Simulation summary

According to r²SCAN, the potassium neodymium vanadium oxide K₃NdV₂O₈ (space group P2₁/m) (remark: 4f levels left out) has a calculated band gap of 4.0 eV. According to GW (G0W0 from r2SCAN), rubidium metaborate (space group R3̄c) has a calculated band gap of 7.3 eV.